Task: estimate the r²SCAN result for I substituting for Te (next to 3 Be and 1 Zn) in BeZnTe2 (Pmn21) (1 in 16).
Answer: cell parameter a 4.186 Å, unit-cell edge length b 8.421 Å, cell parameter along the c axis 5.827 Å, mean dopant-site bond length (CN = 4) 2.761 Å and relative change in volume per atom 0.814 %